When ZnW2O5 (zinc tungsten oxide) (space group P3m1, no. 156) is calculated with r²SCAN (remark: the magnetic order is undecided), the net magnetic moment μ is 0.03 Bohr magnetons per atom. We ran r²SCAN+U+rVV10 on CrSnSeO4 (space group P1) and found that its net magnetic moment μ is 0.00 Bohr magnetons per atom.